quartz-type germanium oxide by MACE-MPA-0+D3(BJ) (machine-learned potential) -> energy relative to the Pbcn structure 30.42 meV/atom